Computed values

compound & symmetry & system & functional & volume [Å³/atom] \\
\hline
MgCdZn5O7 & R3m & - & DFT (PBEsol) & 12.4 \\
Hf₄CO & #47 & - & r2SCAN meta-GGA & 15.8 \\
BaCa2Zn2CdIn & R3m & - & DFT (PBEsol) & 28.7 \\
Ga5P2BiSb2 & R3m & - & r2SCAN meta-GGA & 25.9 \\
ordered Cd₀.₁₂₅Zn₀.₈₇₅Te & #156 & - & DFT (PBEsol) & 28.7 \\
K₂Se₅ & #12 & at 2 gigapascals & HSE06 hybrid DFT & 27.1 \\
HfRh5Ni2 & I4/mmm & - & r2SCAN meta-GGA & 13.7 \\
SiSe & #186 & - & DFT-LDA & 24.5 \\
InTlF₆ & #148 & - & PET-MAD-S 1.6 (machine-learned potential) & 15.0 \\
SnGe₁₂Pb₃ & #6 & - & DFT (PBEsol) & 26.6 \\
InB₆As₇ & #146 & - & PET-OMat-S (machine-learned potential) & 15.7 \\
Y₂FeC & #71 & (001) plane strained biaxially by +0.5% & DFT (PBEsol) & 20.2 \\